Simulation summary

Y3Pt2Ni (P21/m), (100) surface, 10.9 Å film | MACE-MPA-0 (machine-learned potential) | surface energy: 0.9 J/m²
Cu3RhCo2Zr3Si6 (F222, No. 22) | DFT (PBEsol) | volume: 14 Å³ per atom
NiRu3 (P-6m2, No. 187), (11-20) surface, thickness t = 4.0 Å | HISS | computed band gap: 0.0 eV
Zn3Zr4Hf (P4/mmm, No. 123), Ta_Zr (next to 4 Hf, 4 Zn and 4 Zr), 1 of 16 replaced | HSE06 hybrid DFT (remark: doubtful: it includes the strain energy of another functional's geometry) | substitution energy: 0.8 eV
Ta2ZnN4 (Fd-3m, No. 227), Va_Ta^×, 28-site supercell | HSE06 hybrid DFT (remark: doubtful: the moment doesn't fit the electron count, so bands are partly filled on this k-mesh) | computed gap between filled and empty levels: 0.000 eV | net spin moment of the cell: 2.75 μB | largest spin moment on one atom: 0.490 μB
Sc2Se (Pnma, No. 62), (1 0 0) surface, thickness t = 10.8 Å | DFT-LDA | density of states within about 0.2 eV of the Fermi level: 1.095 states/eV per atom
ordered Mg0.75Cd0.25B2 (P6/mmm, No. 191) | OFR2 | energy of formation: 0.0 eV per atom
SrRhGeSi2 (I4mm), As substituting for Si, 1 in 10 | AM05 (remark: doubtful: it includes the strain energy of another functional's geometry) | substitution energy: -0.1 eV
FeCa2N2 (C2/m, No. 12), (0 0 1) surface, thickness t = 5.6 Å | DFT (PBEsol) (remark: not the ground state) | mean distance to the nearest neighbour: 1.992 Å | distance between the film's outermost nuclei: 4.601 Å | shortest distance between two atoms: 1.743 Å
NiPd4, (001) film, ~9 Å slab cut parallel to {100} of the cubic parent structure, with Li occupying the outermost Pd sites | r2SCAN meta-GGA | net moment: 0.2 μB per atom
ordered Bi2S1.5Se1.5 (Pmc21, No. 26) | DFT (PBEsol) | volume: 26 Å³ per atom
coesite (silicon dioxide) (C2/c, No. 15), Zn_Si (site 1 of 2), 1 of 8 replaced | r2SCAN meta-GGA (remark: doubtful) | substitution energy: 9.4 eV
Bi2Zn2Ba (P-3m1, No. 164), (10-11) surface, thickness t = 7.2 Å | DFT (PBEsol) | electron affinity: 3.7 eV
AuPdSrSi2 (I-4m2, No. 119), (1 0 0) surface, thickness t = 8.7 Å | HSE06 hybrid DFT (remark: doubtful: it includes the strain energy of another functional's geometry) | surface energy: 1.0 J/m²
NiPt2Fe (I-4m2, No. 119) | DFT (PBEsol) (remark: without LO-TO splitting) | top optical phonon: 205 cm⁻¹
Rb4OBr2 (I4/mmm, No. 139), (1 0 0) surface, thickness t = 13.5 Å | HSE06 hybrid DFT | ionization potential: 3.0 eV